crystal, space group, system, method, volume [Å³/atom]
PbIr3Ca2, R-3m, -, DFT (PBEsol), 19
V2CoNiSi2, P-4m2, +0.5% biaxial strain in the (001) plane, DFT (PBEsol), 13
SnAg2BeTe4, Ama2, -, r2SCAN meta-GGA, 31
MoAl, I41/amd, -, PBEsol+SOC, 15